PbUF6 (space group Cmme) | r²SCAN+U | electron density of states mass: 18 m_e | effective density of conduction states at 300 K: 2e+21 per cm³ | distance to the next conduction band of its spin: 0.00 eV | hole density of states mass: 21 m_e | effective density of valence states at 300 K: 2.5e+21 per cm³ | distance to the next valence band of its spin: 0.28 eV
YbCoC2 (space group Amm2) | r²SCAN | log moment slope with log volume: 1.27 | hydrostatic bulk modulus: 140 GPa
NbNiRh2 (space group P4/mmm) | r²SCAN | permittivity at 633 nm (ε1): 12 | permittivity at 633 nm (ε2): 50
Li2NiP2 (space group P4/mbm) | r²SCAN | unscreened plasma energy of free electrons: 3.83 eV | least unscreened plasma energy over polarisations: 3.11 eV | lowest plasmon: 18.14 eV | sunlight absorbed by an opaque piece: 64 % | daylight through a 10 nm film: 54 % | width of hyperbolic range: 0.00 eV